Computed values

YAu₂ (I4/mmm, No. 139), (001)-oriented surface, slab thickness = 17.9 Å / HSEsol / theoretical bandgap energy 0.00 eV
Ni₅Si₂ (P2/m, No. 10), Au_Ni (11-fold site), 1 of 20 replaced / r2SCAN-L / density of states within about 0.4 eV of the Fermi energy 0.565 states/eV per atom
Zr2PdH2 (I4/mmm), (100) surface, 9.5 Å film / DFT (PBEsol) / density of states within about 0.2 eV of the Fermi energy 0.728 states/eV per atom
TaRh₆Pt₅ (Cmmm, No. 65), (010)-oriented surface, slab thickness = 5.8 Å / mBEEF / work function 5.22 eV